Computed values

When the MgNi2Ga (110) surface (space group P4/mmm) (4.1 Å film) is calculated with DFT-HSE06, the electron work function is 4.25 eV. When a (110) thin film of Pd2AuBi (about 9 Å thick, with Ag for the outermost Au) is calculated with DFT (LDA), the electron work function is 4.65 eV. We ran DFT-PBEsol on the HfZr2NbN4 (11-20) surface (space group R-3m) (8.0 Å film) and found that its electron work function is 3.29 eV. We ran rev-vdW-DF2 on a (100) thin film of Y4Ru3Ni (about 7 Å thick ({110} on the underlying cubic axes)) and found that its electron work function is 4.01 eV. When a neutral Se-on-Sn antisite defect (SeSn) in a sheet of Pd5SnSe2 (32-atom cell) is calculated with DFT-PBEsol, the electron work function is 4.70 eV. When the MgY2Se3 (110) surface (space group I4/mmm) (11.2 Å film) is calculated with HSE12s, the electron work function is 2.73 eV. When the Y3AgZn2 (110) surface (space group P4/mmm) (5.0 Å film) is calculated with DFT-PBEsol, the electron work function is 3.30 eV. When the (110) surface of MgPtIn (space group I4mm) (14.7 Å film) is calculated with DFT-HSE06, the electron work function is 4.23 eV. When a (110) film of Sc2RuSn (about 9 Å thick (on the ordered crystal's own axes), with Ni for the outermost Ru) is calculated with DFT-HSE06, the electron work function is 3.74 eV. When the MgNi4Ga3 (10-10) surface (space group R-3m) (5.9 Å film) is calculated with DFT (LDA), the electron work function is 4.34 eV. We ran DFT-PBEsol on the La5IrGa2 (100) surface (space group Pbam) (15.8 Å film) and found that its electron work function is 2.56 eV. We ran DFT-PBEsol on the Sc3Zn2Ga (11-20) surface (space group P-3m1) (4.7 Å film) and found that its electron work function is 3.69 eV. We ran DFT-PBEsol on the (110) surface of Pd2In (space group C2/m) (7.4 Å film) and found that its electron work function is 4.41 eV. We ran DFT-PBEsol on the (110) surface of Ta8Cr (space group I4/mmm) (20.6 Å film) and found that its electron work function is 4.86 eV. When the NbPd7 (100) surface (space group I4/mmm) (9.8 Å film) is calculated with r2SCAN+SOC, the electron work function is 4.77 eV. We ran DFT-HSE06 on the Au5Zn4Ge (101) surface (space group P4/mmm) (12.5 Å film) and found that its electron work function is 4.40 eV.